First-principles data

* GaAuTe$_2$ (P3m1), biaxially strained by +2% in the (0001) plane: DFT-LDA lattice strain Δd/d$_0$ of the (0001) planes -1.538 %
* La3AlB (Pm-3m): DFT (PBE) density of electronic states g(E) within roughly 0.2 eV on either side of the Fermi level 1.039 states/eV per atom